| Crystal | Symmetry | Method | Distance to the next valence band [eV] |
|---|---|---|---|
| Ca₅SiO₄(PO₄)₂ | P2₁2₁2₁ | r2SCAN | 0.00 |
| Na₃ScU₂N₆ | C2/m | r2SCAN | 0.28 |
| KBeAs | P-6m2 | r2SCAN | 0.00 |
| Tl3La2HoTe6 | C2/m | r2SCAN+rVV10 | 0.85 |
| Ag₈GeS₆ | Pna2₁ | r2SCAN | 0.00 |
| LiSrNpO5 | C2/c | r2SCAN | 0.20 |
| CuAlSnSe4 | Imma | r2SCAN | 0.01 |
| C₁₅H₈Br₂O₃ | P-1 | r2SCAN+rVV10 | 0.00 |
| NaBiWMoO₈ | I-4 | r2SCAN | 0.82 |
| Rb₂Sn₂BiAs | P3m1 | r2SCAN+rVV10 | 0.00 |
| Rb3Tl2I5 | C2/m | r2SCAN+rVV10 | 0.20 |
| NaPaF₆ | Fm-3m | r2SCAN | 0.00 |
| tetragonal NH₆PO₄ | - | r2SCAN | 0.00 |
| Li₂AuPS₄ | I-4 | r2SCAN | 0.11 |
| BaNiN3 | C2/m | r2SCAN | 0.23 |
| C₂₂H₁₆N₂O | P1 | r2SCAN+rVV10 | 0.67 |